r²SCAN gives Mn substituting for Ta in C15 TaV2 in Fd-3m (1 in 8) a substitutional energy of 0.70 eV.